An N atom (bonded to 2 N, and to 2 Ru of the surface) of intact adsorbed benzotriazole on (2×2)-O/Ru(0001) (0.25 ML, hcp hollow) (adsorbate coverage of 0.99 per nm²) was studied in r2SCAN ΔSCF on r2SCAN+rVV10 geometries (remark: its lab check passed, but had no case like this), where its N 1s core-electron binding energy (CEBE) from EF on a scale anchored to one measured line equals 400.41 eV.
Within PBEsol ΔSCF on r2SCAN+rVV10 geometries, a surface N atom (bonded to 5 Ti, and to Hf of the adsorbate; level with the adsorbate-free surface's top heavy atom) beside intact adsorbed HfF4 on clean (100)-oriented TiN surface (adsorbate coverage of 0.86 per nm²) (remark: its lab check passed, but had no case like this) is found to have a N 1s core-electron binding energy (CEBE) from EF on a scale anchored to one measured line of 397.88 eV and a ΔBE(N 1s) vs. the substrate peak of 0.45 eV.
An N atom (in C9H24N3Zr; bonded to 2 C and Zr; one of 3 alike) of the adsorbed product of the step O-H* + Zr(NEtMe)4 → O-Zr(NEtMe)3* + HNEtMe on α-cristobalite SiO2(101) with 4.9 single silanols per nm² (coverage 0.61 per nm²) was studied in r2SCAN ΔSCF on r2SCAN+rVV10 geometries (remark: its lab check passed, but had no case like this; the product may have lower forms), where its N 1s core ionization energy (relative to the vacuum level of the surface with no adsorbate, calibrated using one experimental peak) equals 402.92 eV.
An N atom (bonded to 2 C, and to Ge of the surface) of intact adsorbed pyridine on bare Ge(100) p(2×2) surface with tilted dimers (adsorbate coverage of 0.78 per nm²) was studied in PBEsol ΔSCF on r2SCAN+rVV10 geometries (remark: less sure, as electrons probably drifted into a level that the hole pulls down), where its N 1s core ionization energy (relative to the vacuum level of the surface with no adsorbate, calibrated using one experimental peak) equals 405.01 eV.